PBE0-D3(BJ) predicts that the gas-phase reaction Nb(O)H3 → Nb(O)H2 + H has a r(Nb-H), leaving ligand, reactant geometry of 1.772 angstrom, a sum of Wiberg-Mayer bond orders to the leaving ligand of 0.89, a compliance-based force constant of the bond that breaks of 191 N/m, a net charge on the dissociating ligand in the undissociated reactant from Bader analysis of -0.45 e and an electronic dissociation energy to unrelaxed fragments of 292 kJ mol⁻¹.